Relaxed structures from a DFT study of the reaction O-Ti(OtBu)3* + H2O → O-Ti(OH)(OtBu)2* + tBuOH (co-reactant's ligand exchange; following O-H* + Ti(OtBu)4 → O-Ti(OtBu)3* + tBuOH; the grafted Ti is bonded to one O of the surface) on α-cristobalite SiO2(101) with 4.9 single silanols per nm²

They can include metastable forms, forms that only their symmetry keeps from distorting, and reference structures, such as a clean host or a free molecule. Many lattices were held, and may come from another functional. Learned potentials proposed many of the starting structures, and made any amorphous part.

A slab (12 C, 42 H, 67 O, 32 Si and 1 Ti atoms), relaxed in r2SCAN+rVV10 with the first 40 atoms held:
154
Lattice="12.8567 0 0 -2.0524 12.6918 0 0 0 25" pbc="T T F"
H 7.08 2.814 6
H 3.353 5.987 6
H -0.375 9.16 6
H 8.755 12.333 6
H 1.73 0.184 6.474
H 10.859 3.357 6.474
H 7.132 6.53 6.474
H 3.405 9.703 6.474
O 5.86 1.102 7.332
O 2.133 4.275 7.332
O 11.262 7.448 7.332
O 7.535 10.621 7.332
Si 6.589 2.542 7.355
Si 2.862 5.715 7.355
Si -0.866 8.888 7.355
Si 8.264 12.061 7.355
Si 2.254 0.295 7.843
O 9.267 0.518 7.774
Si 11.383 3.467 7.843
O 5.539 3.691 7.774
Si 7.656 6.64 7.843
O 1.812 6.864 7.774
Si 3.929 9.813 7.843
O 10.941 10.037 7.774
O 0 2.816 7.898
O 9.129 5.989 7.898
O 5.402 9.162 7.898
O 1.675 12.335 7.898
Si 5.232 0.017 8.345
O 2.383 1.84 8.29
Si 1.505 3.19 8.345
O 11.512 5.013 8.29
Si 10.634 6.363 8.345
O 7.785 8.186 8.29
Si 6.907 9.536 8.345
O 4.058 11.358 8.29
O 7.806 2.577 8.414
O 4.078 5.75 8.414
O 0.351 8.923 8.414
O 9.481 12.096 8.414
Si 10.776 11.238 8.848
Si 9.109 1.721 8.851
O 10.408 2.679 8.864
Si 5.379 4.891 8.85
O 6.68 5.848 8.865
Si 1.651 8.065 8.856
O 2.954 9.02 8.865
O -0.774 12.189 8.867
O 5.237 0.63 9.844
O 1.527 3.845 9.815
O 10.668 7.006 9.823
O 6.918 10.183 9.823
O 5.195 4.291 10.34
O 10.535 10.653 10.333
O 8.943 1.151 10.353
O 1.462 7.496 10.358
O 0.102 2.142 11.214
O 9.191 5.339 11.213
O 5.451 8.524 11.22
Si 4.592 0.39 11.308
Si 0.86 3.576 11.251
Si 9.985 6.75 11.255
Si 6.248 9.936 11.267
O 1.725 11.679 11.278
O -0.181 4.765 11.591
O 8.963 7.953 11.586
O 5.244 11.143 11.629
O 3.598 1.616 11.665
Si 9.417 1.375 11.887
Si 5.67 4.525 11.87
Si 1.926 7.696 11.9
Si 11.043 10.838 11.856
O -0.353 10.183 12.029
O 7.139 3.912 12.141
O 3.401 7.086 12.147
O 10.887 0.765 12.157
O 5.795 6.099 12.198
O -1.665 12.402 12.241
O 9.536 2.943 12.261
Si 4.953 7.468 12.349
O 2.025 9.254 12.31
O 5.753 0.374 12.435
Si 12.446 1.11 12.363
O 2.02 3.612 12.371
Si 8.683 4.308 12.364
O 11.136 6.757 12.394
O 7.414 9.928 12.387
Si 1.163 10.623 12.379
Si -0.397 5.89 12.738
Si 8.733 9.068 12.739
O 8.353 0.615 12.826
Si 3.342 2.769 12.779
O 4.614 3.774 12.837
O 0.875 6.884 12.831
O 10 10.07 12.829
Si 5.064 12.264 12.793
O -0.133 1.794 13.82
O 8.909 5.016 13.821
O 5.193 8.112 13.823
O 1.28 11.301 13.831
H 0.8 1.819 14.093
H 9.821 4.984 14.148
H 6.117 8.243 14.085
O 2.951 2.158 14.224
O -0.741 5.165 14.16
H 8.683 7.413 14.247
O 8.405 8.334 14.158
H -0.375 4.283 14.298
O 5.023 11.624 14.276
H 4.467 10.869 14.508
H 3.584 1.586 14.73
H -1.574 11.91 14.815
H 5.709 2.83 14.95
H 6.937 1.547 15.019
H 3.085 7.891 15.055
H 11.148 10.26 15.451
C 6.299 2.199 15.619
Ti 1.777 11.582 15.571
O 4.528 0.58 15.688
C 10.993 11.317 15.684
H 1.477 8.132 15.777
H 9.926 11.476 15.866
C 2.537 7.968 15.994
O 2.953 10.323 16.055
H 6.941 2.849 16.219
H 5.131 8.875 16.171
H 1.232 1.112 16.348
C 5.399 1.374 16.53
H 2.634 7.02 16.53
O 0.336 11.468 16.594
H 3.893 2.915 16.744
C 3.091 9.113 16.832
H 4.774 12.464 16.775
C -1.041 11.724 16.896
C 4.578 8.943 17.108
C 0.871 0.519 17.193
C 6.226 0.438 17.399
H 12.68 0.775 17.371
C 4.505 2.269 17.379
H 4.753 8.029 17.682
H 4.955 9.793 17.682
H 1.252 9.431 17.93
H -1.286 9.821 17.892
H 6.895 1.018 18.041
H 3.842 1.662 18.001
H 5.112 2.9 18.033
H 3.525 12.525 18.041
H 1.453 0.79 18.077
C 2.313 9.271 18.131
C -1.399 10.885 18.115
H 10.421 11.067 18.408
H 2.42 8.37 18.741
H 2.691 10.121 18.705
H -0.749 11.138 18.957

A slab (12 C, 42 H, 67 O, 32 Si and 1 Ti atoms), relaxed in r2SCAN+rVV10 with the first 40 atoms held:
154
Lattice="12.8567 0 0 -2.0524 12.6918 0 0 0 25" pbc="T T F"
H 7.08 2.814 6
H 3.353 5.987 6
H -0.375 9.16 6
H 8.755 12.333 6
H 1.73 0.184 6.474
H 10.859 3.357 6.474
H 7.132 6.53 6.474
H 3.405 9.703 6.474
O 5.86 1.102 7.332
O 2.133 4.275 7.332
O 11.262 7.448 7.332
O 7.535 10.621 7.332
Si 6.589 2.542 7.355
Si 2.862 5.715 7.355
Si -0.866 8.888 7.355
Si 8.264 12.061 7.355
Si 2.254 0.295 7.843
O 9.267 0.518 7.774
Si 11.383 3.467 7.843
O 5.539 3.691 7.774
Si 7.656 6.64 7.843
O 1.812 6.864 7.774
Si 3.929 9.813 7.843
O 10.941 10.037 7.774
O 0 2.816 7.898
O 9.129 5.989 7.898
O 5.402 9.162 7.898
O 1.675 12.335 7.898
Si 5.232 0.017 8.345
O 2.383 1.84 8.29
Si 1.505 3.19 8.345
O 11.512 5.013 8.29
Si 10.634 6.363 8.345
O 7.785 8.186 8.29
Si 6.907 9.536 8.345
O 4.058 11.358 8.29
O 7.806 2.577 8.414
O 4.078 5.75 8.414
O 0.351 8.923 8.414
O 9.481 12.096 8.414
Si 10.776 11.238 8.847
Si 9.109 1.721 8.851
O 10.408 2.679 8.864
Si 5.378 4.89 8.851
O 6.68 5.848 8.865
Si 1.651 8.065 8.856
O 2.954 9.021 8.866
O -0.773 12.188 8.868
O 5.241 0.631 9.844
O 1.527 3.85 9.812
O 10.672 7.007 9.822
O 6.916 10.185 9.824
O 5.193 4.284 10.338
O 10.529 10.657 10.333
O 8.942 1.152 10.353
O 1.466 7.492 10.358
O 0.112 2.14 11.209
O 9.196 5.339 11.211
O 5.46 8.521 11.222
Si 4.597 0.388 11.308
Si 0.866 3.576 11.25
Si 9.991 6.75 11.254
Si 6.253 9.936 11.272
O 1.733 11.675 11.273
O -0.178 4.762 11.596
O 8.971 7.954 11.585
O 5.249 11.139 11.649
O 3.598 1.608 11.668
Si 9.422 1.375 11.885
Si 5.672 4.515 11.868
Si 1.932 7.69 11.899
Si 11.044 10.842 11.853
O -0.353 10.181 12.015
O 10.893 0.764 12.146
O 7.145 3.906 12.134
O 3.408 7.085 12.15
O 5.798 6.089 12.192
O -1.661 12.403 12.245
O 9.543 2.944 12.259
Si 4.963 7.461 12.347
O 2.027 9.249 12.306
O 5.755 0.371 12.439
Si 12.451 1.113 12.36
O 2.032 3.618 12.363
Si 8.688 4.306 12.36
O 11.142 6.76 12.393
O 7.424 9.926 12.389
Si 1.165 10.617 12.365
Si -0.394 5.889 12.74
Si 8.743 9.067 12.739
O 8.359 0.617 12.827
Si 3.343 2.763 12.781
O 4.623 3.759 12.84
O 0.88 6.881 12.834
O 10.009 10.071 12.834
Si 5.069 12.267 12.806
O -0.139 1.809 13.812
O 8.91 5.019 13.816
O 5.214 8.097 13.822
O 1.27 11.288 13.823
H 0.786 1.809 14.111
H 9.82 4.98 14.148
H 6.139 8.228 14.079
O 2.931 2.157 14.221
O -0.745 5.169 14.162
H 8.684 7.397 14.228
O 8.424 8.325 14.158
H -0.379 4.286 14.303
O 5.028 11.648 14.297
H 4.42 10.947 14.567
H 3.521 1.559 14.744
H -1.572 11.851 14.756
H -0.8 9.415 14.872
H 5.566 2.789 15.048
H 6.77 1.484 15.13
H 3.252 7.858 15.113
Ti 1.703 11.509 15.582
C 6.14 2.15 15.722
H 9.856 11.443 15.717
O 4.364 0.535 15.792
C 10.902 11.758 15.774
H 1.658 8.005 15.889
H 10.645 9.01 15.855
C -1.18 9.37 15.896
O 2.963 10.317 16.027
C 2.734 7.933 16.069
H 5.255 9.065 16.109
H 0.143 0.047 16.253
H 6.79 2.793 16.323
H -0.583 8.652 16.465
O 0.237 11.205 16.539
C 5.223 1.343 16.633
H 2.929 7.02 16.64
C -1.127 10.746 16.551
H 3.724 2.894 16.794
C 3.226 9.151 16.839
H 4.6 12.444 16.927
C 4.731 9.108 17.064
C 6.038 0.424 17.53
C 4.315 2.252 17.452
H 5 8.222 17.647
H 5.061 9.996 17.608
H 1.41 9.383 17.995
C -1.564 10.679 18.008
H 3.632 1.655 18.062
H 4.91 2.887 18.113
H 10.254 10.345 18.073
H 6.694 1.015 18.175
C 2.486 9.297 18.162
H 3.327 12.518 18.17
H -1.484 11.664 18.473
H -0.939 9.978 18.566
H 2.827 10.186 18.699
H 2.673 8.423 18.791

A slab (12 C, 42 H, 67 O, 32 Si and 1 Ti atoms), relaxed in r2SCAN+rVV10 with the first 40 atoms held:
154
Lattice="12.8567 0 0 -2.0524 12.6918 0 0 0 25" pbc="T T F"
H 7.08 2.814 6
H 3.353 5.987 6
H -0.375 9.16 6
H 8.755 12.333 6
H 1.73 0.184 6.474
H 10.859 3.357 6.474
H 7.132 6.53 6.474
H 3.405 9.703 6.474
O 5.86 1.102 7.332
O 2.133 4.275 7.332
O 11.262 7.448 7.332
O 7.535 10.621 7.332
Si 6.589 2.542 7.355
Si 2.862 5.715 7.355
Si -0.866 8.888 7.355
Si 8.264 12.061 7.355
Si 2.254 0.294 7.843
O 9.266 0.518 7.774
Si 11.383 3.467 7.843
O 5.539 3.691 7.774
Si 7.656 6.64 7.843
O 1.812 6.864 7.774
Si 3.929 9.813 7.843
O 10.942 10.037 7.774
O 0 2.816 7.898
O 9.129 5.989 7.898
O 5.402 9.162 7.898
O 1.675 12.335 7.898
Si 5.232 0.017 8.345
O 2.383 1.84 8.29
Si 1.505 3.19 8.345
O 11.512 5.013 8.29
Si 10.634 6.363 8.345
O 7.785 8.186 8.29
Si 6.907 9.536 8.345
O 4.058 11.358 8.29
O 7.806 2.577 8.414
O 4.078 5.75 8.414
O 0.351 8.923 8.414
O 9.48 12.096 8.414
Si 10.776 11.239 8.847
Si 9.109 1.721 8.852
O 10.409 2.679 8.865
Si 5.378 4.89 8.851
O 6.68 5.848 8.867
Si 1.652 8.065 8.856
O 2.954 9.021 8.867
O -0.773 12.189 8.869
O 5.243 0.631 9.844
O 1.529 3.852 9.811
O 10.673 7.006 9.823
O 6.917 10.185 9.824
O 5.191 4.284 10.338
O 10.527 10.66 10.334
O 8.942 1.154 10.354
O 1.467 7.492 10.358
O 0.115 2.14 11.207
Si 0.867 3.576 11.248
O 9.197 5.339 11.213
O 5.462 8.521 11.222
Si 4.599 0.387 11.308
Si 9.993 6.749 11.255
Si 6.254 9.936 11.272
O 1.736 11.673 11.27
O -0.178 4.761 11.593
O 8.974 7.954 11.587
O 5.251 11.139 11.649
O 3.599 1.606 11.668
Si 9.422 1.376 11.886
Si 5.671 4.513 11.867
Si 1.932 7.689 11.899
Si 11.044 10.844 11.854
O -0.352 10.182 12.011
O 10.894 0.766 12.146
O 7.144 3.906 12.132
O 5.797 6.088 12.191
O 3.408 7.087 12.152
O -1.659 12.405 12.249
O 9.543 2.944 12.264
Si 4.964 7.461 12.348
O 2.025 9.249 12.306
O 5.755 0.368 12.44
Si 12.452 1.115 12.36
O 2.033 3.621 12.359
Si 8.686 4.306 12.361
O 11.143 6.757 12.395
O 7.426 9.926 12.389
Si 1.166 10.618 12.363
Si -0.392 5.886 12.741
Si 8.745 9.068 12.74
O 8.361 0.615 12.827
Si 3.342 2.762 12.779
O 4.624 3.757 12.84
O 0.881 6.88 12.834
O 10.011 10.072 12.836
Si 5.07 12.266 12.808
O -0.138 1.814 13.811
O 8.905 5.02 13.817
O 5.218 8.094 13.822
O 1.269 11.291 13.819
H 0.788 1.814 14.11
H 6.143 8.229 14.077
O 2.925 2.157 14.218
H 9.815 4.982 14.151
O -0.736 5.159 14.161
H 8.68 7.394 14.223
O 8.428 8.325 14.159
H -0.386 4.268 14.287
O 5.033 11.647 14.298
H 4.412 10.963 14.584
H 3.516 1.56 14.742
H -0.78 9.453 14.842
H -1.576 11.879 14.791
H 5.588 2.774 15.014
H 6.787 1.467 15.143
H 3.283 7.862 15.119
Ti 1.713 11.517 15.576
C 6.151 2.148 15.711
O 4.364 0.546 15.786
H 10.676 9.011 15.824
H 9.866 11.438 15.757
C 10.91 11.761 15.811
H 1.691 8.017 15.897
C -1.151 9.378 15.868
O 2.985 10.333 16.012
C 2.767 7.948 16.076
H 5.285 9.096 16.092
H 0.147 0.04 16.311
H 6.793 2.802 16.308
H -0.544 8.651 16.413
O 0.256 11.208 16.544
C 5.217 1.363 16.623
C -1.104 10.737 16.557
H 3.725 2.926 16.74
H 2.962 7.041 16.656
C 3.259 9.174 16.832
C 4.765 9.14 17.049
H 4.575 12.457 16.959
C 4.305 2.292 17.415
C 6.014 0.453 17.545
H 5.042 8.259 17.635
H 5.092 10.033 17.588
H 3.612 1.711 18.03
H 1.447 9.394 17.997
C -1.526 10.631 18.015
H 4.898 2.936 18.07
H 10.294 10.29 18.082
H 6.67 1.049 18.185
C 2.525 9.327 18.158
H 3.291 12.566 18.189
H -0.894 9.918 18.549
H -1.446 11.604 18.505
H 2.856 10.229 18.681
H 2.73 8.465 18.797

A slab (12 C, 42 H, 67 O, 32 Si and 1 Ti atoms), relaxed in r2SCAN+rVV10 with the first 40 atoms held:
154
Lattice="12.8567 0 0 -2.0524 12.6918 0 0 0 25" pbc="T T F"
H 7.08 2.814 6
H 3.353 5.987 6
H -0.375 9.16 6
H 8.755 12.333 6
H 1.73 0.184 6.474
H 10.859 3.357 6.474
H 7.132 6.53 6.474
H 3.405 9.703 6.474
O 5.86 1.102 7.332
O 2.133 4.275 7.332
O 11.262 7.448 7.332
O 7.535 10.621 7.332
Si 6.589 2.542 7.355
Si 2.862 5.715 7.355
Si -0.866 8.888 7.355
Si 8.264 12.061 7.355
Si 2.254 0.295 7.843
O 9.267 0.518 7.774
Si 11.383 3.467 7.843
O 5.539 3.691 7.774
Si 7.656 6.64 7.843
O 1.812 6.864 7.774
Si 3.929 9.813 7.843
O 10.941 10.037 7.774
O 0 2.816 7.898
O 9.129 5.989 7.898
O 5.402 9.162 7.898
O 1.675 12.335 7.898
Si 5.232 0.017 8.345
O 2.383 1.84 8.29
Si 1.505 3.19 8.345
O 11.512 5.013 8.29
Si 10.634 6.363 8.345
O 7.785 8.186 8.29
Si 6.907 9.536 8.345
O 4.058 11.358 8.29
O 7.806 2.577 8.414
O 4.078 5.75 8.414
O 0.351 8.923 8.414
O 9.481 12.096 8.414
Si 10.776 11.239 8.848
Si 9.109 1.721 8.851
O 10.409 2.679 8.864
Si 5.378 4.89 8.85
O 6.68 5.848 8.866
Si 1.652 8.065 8.855
O 2.954 9.021 8.867
O -0.773 12.188 8.868
O 5.241 0.628 9.846
O 1.533 3.849 9.812
O 10.675 7.005 9.823
O 6.918 10.186 9.823
O 5.189 4.284 10.337
O 10.528 10.663 10.337
O 8.939 1.154 10.353
O 1.466 7.492 10.357
O 0.119 2.135 11.203
Si 0.871 3.571 11.248
O 9.199 5.337 11.214
O 5.464 8.518 11.216
Si 4.6 0.384 11.311
Si 9.997 6.747 11.257
Si 6.255 9.934 11.271
O 1.735 11.672 11.278
O -0.175 4.756 11.592
O 8.979 7.952 11.592
O 5.25 11.135 11.648
O 3.601 1.605 11.67
Si 9.421 1.374 11.885
Si 5.672 4.513 11.866
Si 1.933 7.687 11.898
Si 11.044 10.845 11.858
O -0.354 10.181 12.015
O 10.894 0.764 12.141
O 7.145 3.903 12.127
O 3.41 7.085 12.146
O 5.799 6.087 12.192
O 9.543 2.942 12.266
Si 4.966 7.459 12.343
O 2.025 9.246 12.306
O -1.66 12.405 12.257
O 5.758 0.366 12.442
Si 12.45 1.115 12.358
O 2.034 3.613 12.363
Si 8.686 4.304 12.36
O 11.148 6.751 12.396
O 7.426 9.924 12.386
Si 1.165 10.615 12.369
Si -0.388 5.879 12.741
Si 8.745 9.068 12.743
O 8.362 0.612 12.827
Si 3.346 2.759 12.783
O 4.625 3.757 12.84
O 0.885 6.875 12.832
O 10.009 10.075 12.84
Si 5.072 12.262 12.808
O -0.145 1.825 13.805
O 8.898 5.018 13.817
O 5.218 8.098 13.816
O 1.269 11.282 13.829
H 0.777 1.816 14.112
H 6.142 8.233 14.071
O 2.94 2.153 14.224
H 9.805 4.977 14.157
O -0.726 5.15 14.161
H 8.677 7.396 14.228
O 8.425 8.327 14.162
H -0.395 4.249 14.272
O 5.037 11.641 14.297
H 4.434 10.939 14.578
H 3.539 1.558 14.74
H -1.525 11.957 14.829
H -0.854 9.513 14.921
H 5.627 2.773 15.041
H 3.233 7.851 15.06
H 6.836 1.477 15.167
Ti 1.741 11.51 15.578
C 6.188 2.145 15.737
O 4.409 0.535 15.768
H 1.629 8.054 15.801
H 9.917 11.654 15.847
H 10.587 9.168 15.92
C -1.874 11.898 15.863
C 2.697 7.934 16.005
C -1.221 9.474 15.951
O 3.001 10.309 16.011
H 5.256 8.989 16.102
H 0.306 0.185 16.331
H 6.817 2.797 16.349
H -0.653 8.719 16.501
C 5.251 1.339 16.628
H 2.837 7.004 16.564
C -1.084 10.838 16.618
O 0.3 11.226 16.575
H 3.755 2.897 16.765
C 3.219 9.119 16.805
H 4.612 12.43 16.948
C 4.719 9.027 17.05
C 4.328 2.248 17.431
C 6.043 0.414 17.541
H 4.953 8.121 17.616
H 5.065 9.893 17.62
H 1.396 9.361 17.947
H 3.628 1.65 18.022
H 4.91 2.876 18.111
C 2.469 9.26 18.122
C -1.49 10.782 18.084
H 6.692 1.001 18.197
H 10.314 10.5 18.17
H 3.317 12.514 18.168
H -0.889 10.047 18.624
H -1.352 11.759 18.554
H 2.64 8.376 18.742
H 2.816 10.139 18.672

A slab (12 C, 44 H, 68 O, 32 Si and 1 Ti atoms), relaxed in r2SCAN+rVV10 with the first 40 atoms held:
157
Lattice="12.8567 0 0 -2.0524 12.6918 0 0 0 25" pbc="T T F"
H 7.08 2.814 6
H 3.353 5.987 6
H -0.375 9.16 6
H 8.755 12.333 6
H 1.73 0.184 6.474
H 10.859 3.357 6.474
H 7.132 6.53 6.474
H 3.405 9.703 6.474
O 5.86 1.102 7.332
O 2.133 4.275 7.332
O 11.262 7.448 7.332
O 7.535 10.621 7.332
Si 6.589 2.542 7.355
Si 2.862 5.715 7.355
Si -0.866 8.888 7.355
Si 8.264 12.061 7.355
Si 2.254 0.295 7.843
O 9.267 0.518 7.774
Si 11.383 3.467 7.843
O 5.539 3.691 7.774
Si 7.656 6.64 7.843
O 1.812 6.864 7.774
Si 3.929 9.813 7.843
O 10.941 10.037 7.774
O 0 2.816 7.898
O 9.129 5.989 7.898
O 5.402 9.162 7.898
O 1.675 12.335 7.898
Si 5.232 0.017 8.345
O 2.383 1.84 8.29
Si 1.505 3.19 8.345
O 11.512 5.013 8.29
Si 10.634 6.363 8.345
O 7.785 8.186 8.29
Si 6.907 9.536 8.345
O 4.058 11.358 8.29
O 7.806 2.577 8.414
O 4.078 5.75 8.414
O 0.351 8.923 8.414
O 9.481 12.096 8.414
Si 9.11 1.722 8.85
O 10.41 2.679 8.865
Si 5.379 4.892 8.854
O 6.681 5.849 8.866
Si 1.649 8.067 8.852
O 2.956 9.018 8.869
Si 10.775 11.237 8.85
O -0.771 12.185 8.87
O 5.23 0.638 9.832
O 1.566 3.832 9.821
O 10.684 7.002 9.824
O 6.901 10.154 9.842
O 10.511 10.666 10.337
O 8.951 1.151 10.354
O 5.199 4.313 10.353
O 1.436 7.503 10.352
O 0.202 2.062 11.188
O 9.218 5.31 11.193
Si 4.633 0.372 11.306
Si 0.92 3.513 11.257
Si 10.02 6.716 11.26
O 5.515 8.504 11.346
Si 6.304 9.92 11.324
O 1.869 11.609 11.334
O -0.165 4.662 11.597
O 9.006 7.913 11.622
O 3.579 1.541 11.675
O 5.309 11.125 11.726
Si 11.088 10.802 11.843
Si 9.473 1.365 11.873
Si 5.693 4.499 11.885
Si 1.929 7.641 11.887
O -0.298 10.149 11.891
O 10.946 0.75 12.103
O 7.171 3.891 12.113
O 3.41 7.03 12.063
Si 12.505 1.064 12.346
O 9.585 2.931 12.261
Si 8.713 4.286 12.348
O 5.796 6.06 12.292
O -1.617 12.35 12.286
O 5.847 0.485 12.364
O 2.066 3.562 12.395
O 11.178 6.679 12.393
Si 4.934 7.423 12.407
O 2.02 9.176 12.388
O 7.508 9.928 12.405
Si 1.186 10.57 12.382
Si -0.368 5.795 12.735
O 8.443 0.598 12.843
Si 3.383 2.703 12.791
O 4.665 3.691 12.837
O 0.913 6.779 12.811
Si 8.804 9.036 12.772
O 10.097 10.009 12.848
Si 5.097 12.319 12.802
O -0.1 1.788 13.791
O 8.925 5 13.805
O 1.155 11.25 13.832
O 4.994 8.025 13.921
H 0.809 1.712 14.127
O 3.033 2.082 14.247
H -0.408 4.13 14.218
H 9.828 4.943 14.151
O -0.685 5.055 14.158
O 8.494 8.31 14.196
H 8.709 7.37 14.25
H 5.874 8.204 14.278
H -0.366 8.584 14.329
O 4.822 11.732 14.282
H 3.598 1.403 14.655
H 4.079 12.205 14.782
H 4 10.391 14.982
H 1.882 7.704 15.069
H 5.796 2.445 15.174
H 7.206 1.375 15.331
H -1.096 7.284 15.29
C -0.751 8.321 15.317
H 3.149 9.132 15.353
H 10.567 12.309 15.405
H 11.248 8.962 15.53
O 3.261 10.071 15.544
Ti 1.442 11.347 15.636
O 4.892 0.013 15.681
C 6.404 1.873 15.881
H 1.179 6.502 16.131
C 1.505 7.545 16.084
H 0.589 1.861 16.281
H 10.964 10.826 16.292
O 0.194 12.481 16.272
C 0.332 8.48 16.378
O 0.79 9.83 16.358
C 10.734 11.887 16.399
C 5.54 0.87 16.648
H 6.865 2.578 16.577
H 3.847 2.214 16.815
H 2.308 7.69 16.812
H 9.812 11.987 16.978
H 5.085 12.133 16.972
C -0.972 12.603 17.094
C 0.775 1.398 17.252
C 4.496 1.62 17.463
C 4.347 12.687 17.556
H 1.607 1.915 17.732
H -0.55 7.148 17.834
C -0.23 8.191 17.766
H -0.12 1.531 17.867
H 3.873 0.926 18.029
H -1.093 8.828 17.97
H 3.72 11.967 18.093
H 4.994 2.293 18.167
H 6.926 0.608 18.292
H -0.376 10.94 18.338
H 0.53 8.373 18.531
C -0.683 11.979 18.456
H 0.115 12.525 18.966
H -1.575 12.014 19.087

A slab (12 C, 44 H, 68 O, 32 Si and 1 Ti atoms), relaxed in r2SCAN+rVV10 with the first 40 atoms held:
157
Lattice="12.8567 0 0 -2.0524 12.6918 0 0 0 25" pbc="T T F"
H 7.08 2.814 6
H 3.353 5.987 6
H -0.375 9.16 6
H 8.755 12.333 6
H 1.73 0.184 6.474
H 10.859 3.357 6.474
H 7.132 6.53 6.474
H 3.405 9.703 6.474
O 5.86 1.102 7.332
O 2.133 4.275 7.332
O 11.262 7.448 7.332
O 7.535 10.621 7.332
Si 6.589 2.542 7.355
Si 2.862 5.715 7.355
Si -0.866 8.888 7.355
Si 8.264 12.061 7.355
Si 2.254 0.295 7.843
O 9.267 0.518 7.774
Si 11.383 3.467 7.843
O 5.539 3.691 7.774
Si 7.656 6.64 7.843
O 1.812 6.864 7.774
Si 3.929 9.813 7.843
O 10.941 10.037 7.774
O 0 2.816 7.898
O 9.129 5.989 7.898
O 5.402 9.162 7.898
O 1.675 12.335 7.898
Si 5.232 0.017 8.345
O 2.383 1.84 8.29
Si 1.505 3.19 8.345
O 11.512 5.013 8.29
Si 10.634 6.363 8.345
O 7.785 8.186 8.29
Si 6.907 9.536 8.345
O 4.058 11.358 8.29
O 7.806 2.577 8.414
O 4.078 5.75 8.414
O 0.351 8.923 8.414
O 9.481 12.096 8.414
Si 9.11 1.723 8.846
O 10.41 2.68 8.865
Si 5.378 4.892 8.854
O 6.681 5.848 8.866
Si 1.65 8.068 8.854
O 2.957 9.019 8.867
Si 10.776 11.238 8.852
O -0.771 12.186 8.869
O 5.24 0.611 9.85
O 1.56 3.845 9.81
O 10.673 6.997 9.827
O 6.905 10.15 9.842
O 8.943 1.152 10.345
O 10.525 10.677 10.347
O 5.188 4.312 10.351
O 1.439 7.516 10.358
O 0.168 2.071 11.16
Si 0.884 3.524 11.229
O 9.169 5.324 11.19
Si 4.616 0.352 11.318
Si 9.99 6.72 11.255
O 5.482 8.493 11.311
Si 6.275 9.905 11.307
O 1.803 11.612 11.326
O -0.204 4.673 11.551
O 8.992 7.932 11.61
O 3.592 1.556 11.667
O 5.273 11.112 11.687
Si 9.442 1.376 11.868
Si 5.66 4.508 11.888
Si 1.903 7.656 11.902
Si 11.056 10.83 11.868
O -0.338 10.173 11.988
O 10.916 0.77 12.113
O 7.134 3.894 12.133
O 3.383 7.048 12.106
Si 12.473 1.097 12.34
O 9.548 2.943 12.254
Si 8.676 4.296 12.349
O 5.768 6.068 12.287
O -1.651 12.381 12.303
O 5.795 0.389 12.429
O 2.029 3.574 12.365
O 11.139 6.666 12.395
Si 4.916 7.438 12.41
O 1.977 9.189 12.412
O 7.457 9.909 12.411
Si 1.163 10.596 12.425
Si -0.399 5.783 12.713
O 8.399 0.606 12.815
Si 3.341 2.717 12.774
O 4.621 3.71 12.837
O 0.874 6.774 12.794
Si 8.771 9.042 12.77
Si 5.101 12.268 12.81
O 10.038 10.044 12.853
O -0.132 1.858 13.768
O 8.9 5.01 13.805
O 5.024 8.062 13.909
O 1.213 11.314 13.862
H 0.788 1.826 14.086
H -0.46 4.067 14.139
O -0.699 5.006 14.12
H 9.808 4.957 14.139
O 2.949 2.095 14.215
H 8.669 7.357 14.229
H 5.908 8.291 14.224
O 8.48 8.303 14.19
H -0.533 8.387 14.25
O 5.016 11.751 14.325
H 3.584 1.486 14.657
H 5.552 0.229 14.804
H 4.373 11.147 14.79
H 5.953 2.891 14.895
H 1.908 7.713 14.981
H 7.275 1.709 15.052
H 11.659 7.103 15.282
C -0.86 8.142 15.262
H -1.646 12.341 15.252
O 4.869 0.535 15.429
H 11.15 8.784 15.511
C 6.527 2.288 15.603
Ti 1.497 11.192 15.686
H 1.184 6.4 15.914
H 3.366 9.621 15.905
O 3.29 10.583 15.879
C 1.478 7.452 15.95
O 0.703 9.695 16.149
H -1.576 10.846 16.201
H 1.218 1.861 16.334
H 7.06 2.967 16.275
C 0.275 8.337 16.257
C -1.742 11.923 16.258
C 5.612 1.378 16.409
H 3.966 2.784 16.504
H 10.092 12.099 16.601
H 2.243 7.572 16.723
O 0.59 12.409 16.683
H 5.071 12.563 16.782
C 4.576 2.176 17.175
C -0.737 12.574 17.204
C 6.403 0.473 17.338
C 1.05 1.382 17.302
H 0.015 1.563 17.607
H 3.921 1.509 17.734
C -0.215 8.105 17.681
H -0.495 7.056 17.809
H 5.09 2.841 17.874
H -1.092 8.722 17.892
H 3.684 12.492 17.883
H 1.713 1.85 18.032
H 6.944 1.086 18.063
H 0.57 8.347 18.402
H -0.539 10.866 18.508
C -0.783 11.927 18.583
H -1.779 12.027 19.024
H -0.058 12.404 19.248
